Calculations on O vacancy decorated with 2 F atoms near the amorphous Al$_2$O$_3$/amorphous InGaZnO$_4$ interface (z = 0.2 Å into amorphous InGaZnO$_4$, with z = 0 at interface 1) with r²SCAN (remark: one site in one model; a metastable level in HSE06; the same calculation in HSE06 missed its lab check) yield a (+1/0) charge transition level above the VBM of amorphous InGaZnO$_4$ of 0.12 eV.
Calculations on an O vacancy with added 2 F near the interface of amorphous SiO2 on amorphous InGaZnO4 (0.8 Å into the amorphous InGaZnO4 from interface 1) with HSE06 (remark: one site in one model; includes a wider rearrangement of the stack; this method missed its lab check) yield a (+2/0) charge transition level above the VBM of amorphous InGaZnO$_4$ of 1.20 eV.